Simulation summary

formula & space group & theory & remark & result \\
\hline
trigonal TmCuZn$_2$O$_4$ & P$\bar{3}$m1 & hybrid DFT (HSE06) & 4f levels left out & calculated minimum direct band gap 3.53 eV \\
trigonal LaGaTeO$_6$ & P$\bar{3}$1c & hybrid DFT (HSE06) & - & calculated minimum direct band gap 5.35 eV; calculated band-gap energy (incl. SOC) 5.28 eV \\